First-principles data

According to LC-ωPBE-D3(BJ)/SMD//B3LYP-D4, the aqueous cleavage of the Si-H bond of Si(SiH3)2(OH)-H (a cluster model of silicon) by OH⁻ with N(CH3)4⁺ (3 further explicit waters, etchant at 1 mol/L, its parts already together, an alternative to the lowest path found, associative path) (remark: this method missed its lab check) has a Gibbs energy barrier at 25 °C (largest rise from the reactants or any minimum reached first) of 64.6 kJ/mol. At the ωB97M-V/SMD//B3LYP-D4 level, the wet-etch step cleaving the Si-H bond of SiH(GeH3)2-H (SiGe cluster model) with OH⁻ and N(CH3)4⁺ in water (3 additional explicit water molecules, 1 M preassociated etchant, associative pathway) (remark: this method missed its lab check) shows a Gibbs energy of the reactant complex relative to the separated reactants (25 °C) of 25.0 kJ/mol, a Gibbs energy of the first transition state relative to the separated reactants (Si-O forms, 25 °C) of 46.0 kJ/mol, a Gibbs energy of the first intermediate relative to the separated reactants (adduct, 25 °C) of 16.8 kJ/mol, a Gibbs energy of the second intermediate relative to the separated reactants (with the bond broken and a new group on the center, 25 °C) of 51.8 kJ/mol and a Gibbs energy of the product complex relative to the separated reactants (25 °C) of -58.4 kJ/mol.